DFT results

Ti₄NbCo₅ (space group P4/mmm), at 12 GPa
functional: PBEsol+DMFT
maximum dynamically screened moment of a d shell in the paramagnetic state: 0.367 μB
highest instantaneous on-site magnetic moment of the d electrons: 1.742 μB
quasiparticle mass enhancement 1/Z: 1.429

Pt₃Au₂Ga₂ (space group R-3m)
functional: HISS
Debye temperature from elastic wave velocities: 183.7 K

YRu₂AsP (space group I4mm)
functional: r2SCAN meta-GGA
calculated energy band gap: 0.0 eV

W₂CoRh (space group P1)
functional: GGA-PBEsol
density of states within about 0.4 eV of the Fermi energy: 0.844 states/eV per atom